| Formula | Case | Theory | Remark | Result |
|---|---|---|---|---|
| (2×1) Si(001) with H termination everywhere else | band of the umbrella of SiH3 bonded to Ge (one mode per cell) at the reacting site after the step SiH3Cl(g) → SiH3* + Cl* (at neighbouring atoms of two dimers in one row (bare Ge and bare Ge)), cell area 2.4 nm² | rev-vdW-DF2 | the product may have lower forms | harmonic wavenumber 822 cm-1 |
| amorphous SiO$_{2}$ slab bearing 4.1 OH per square nanometer of surface | band of the skeletal bend at Si bonded to C and three O (the lower in wavenumber of 2 such; 2 modes per cell) at the reacting site after the step O-H* + SiPh(OMe)3 → O-SiPh(OMe)2* + MeOH, cell area 1.5 nm² | PBEsol | such values missed their lab check in r2SCAN+rVV10; one small patch, and a learned potential made the glass; the product may have lower forms; less sure, as it couples to atoms that were held | harmonic wavenumber (intensity-weighted mean) 471 cm-1 |